* SrCa2N2 (space group P-3m1): GGA-PBEsol formation energy per atom -0.8 eV per atom
* YSeCl (space group F-43m), in the unit cell of LaSeCl: HSE calculated E_g^dir 3.479 eV, median energy of optical excitations 6.401 eV
* V2Te (space group P4/nmm): rVV10 lowest zone-center optical phonon frequency (negative if imaginary) 31.35 1/cm
* Ta2HfC2Si (space group I4mm): r²SCAN lowest zone-center optical phonon frequency (negative if imaginary) 85.74 1/cm
* In6GaP7 (space group R3m): BEEF-vdW (remark: doubtful: it includes the strain energy of another functional's geometry) formation energy per atom -0.2 eV per atom
* CoFe2Cu2 (space group P2/m): GGA-PBEsol cell volume per atom 11 A^3/atom
* L12 CrPt3, (110) plane strained biaxially by +2.25%, remaining dimensions unchanged: HSE (remark: without LO-TO splitting) highest optical phonon frequency at Γ 202 1/cm
* YGaAl2N4 (space group Pmm2): r²SCAN lattice parameter along the a axis 3.266 angstrom, lattice constant b 6.659 angstrom, unit cell dimension c 4.529 angstrom, crystal density 4.529 g cm⁻³, mean nearest-neighbour (NN) spacing 1.960 angstrom, shortest bond length from Al to its first coordination sphere 1.913 angstrom
* chalcopyrite CuBS2, (100)-plane biaxial strain: +0.75%: WC ΔE vs. the undeformed cell 0.776 meV atom⁻¹, average of the two in-plane principal stresses (tension taken as positive) 1.345 GPa
* Ru7Rh (space group Cmm2): GGA-PBEsol bulk resistivity at room temperature 9 μΩ-cm
* C2F6O3 (space group P-1), external pressure of 3 GPa: r²SCAN+rVV10 calculated bandgap energy 5.5 eV
* Li2TlSbO4 (space group I-42m): GGA-PBEsol Debye temperature Θ_D from the average sound velocity 208.4 K